First-principles data

Crystal & Symmetry & Theory & Mean linear thermal expansion coefficient at 300 K from r2SCAN [ppm/K] & Mean linear CTE (300–1000 K, r2SCAN) [ppm/K] & Thermodynamic Gruneisen parameter γ$_{th}$ at T = 300 K from the r2SCAN meta-GGA & (∂P/∂T)_V at 300 K (r2SCAN) [MPa/K] \\
\hline
orthorhombic Hf$_{3}$ZrNb$_{2}$Al$_{2}$ & Pmmm, orthorhombic & r2SCAN, quasi-harmonic to first order & 5.4 & 5.6 & 0.96 & 1.97 \\
calcite-type AlBO3 & R-3c & r2SCAN, quasi-harmonic to first order & 5.3 & 7.2 & 1.17 & 3.39 \\